Simulation summary

Within PBEsol, a (11-20) film of SrSn2Ge2 (about 10 Å thick (on the ordered crystal's own axes), with Al for the outermost Sn) is found to have a mean nearest-neighbour (NN) spacing of 2.698 angstrom, a separation of the outermost nuclei along the surface normal of 7.111 angstrom and a nearest-neighbor distance between a substituted site and the rest of the film of 2.506 angstrom.